## Co substituting for Ni at the (011) twin boundary in MnP-type NiSi, 1.51 solute atoms per nm²
RPBE results
remark: not checked against measurements; the solute's site lies off the boundary plane
E_seg at the most stable site vs. the same site type in bulk NiSi (negative if bound): -0.02 eV